Si on Ga's site next to a vacancy of Ga in zinc-blende GaP (space group F-43m) (charge -2, atom: P with 1 Si at 2.22 Å and 2 Ga at 2.36 Å, 2.2 Å from the defect) was studied in r2SCAN, where its QTAIM atomic charge of P in the ground state equals -0.96 e and its shift in the QTAIM atomic charge of P from its value in the defect-free crystal equals -0.16 e.

C atom adsorption on the (100) surface of TiN (space group Fm-3m, No. 225) ((501) stepped surface, unreconstructed, step direction [010], terrace width 10.5 Å, one C every 8.4 Å along the step, C at the step bonding to 1 N and 1 Ti edge atoms) was studied in PBEsol, where its vertical position with respect to the bulk-terminated step edge (positive upward) equals 0.49 Å, its signed horizontal distance from the ideal, unrelaxed step edge (downhill positive) equals 0.17 Å and its shortest C-N interatomic distance equals 1.25 Å.